DFT results

formula & symmetry & case & theory & result \\
\hline
TaMo6 & Fmmm & - & HISS & density of states within about 0.2 eV of the Fermi level 0.379 states/eV per atom \\
B19 WIr & - & +1.12% shear strain between [001] and [100] & HISS & density of states within about 0.2 eV of the Fermi level 0.478 states/eV per atom; mean Fermi velocity 6.412 10⁵ m/s \\
TaZn₇ & Fm3̄m, #225 & - & HSE06 & density of states within about 0.2 eV of the Fermi level 0.175 states/eV per atom \\
Ti2CoPtSi2 & R3m & on the lattice of Ti2CoNiSi2 & LAK & density of states within about 0.2 eV of the Fermi level 0.462 states/eV per atom \\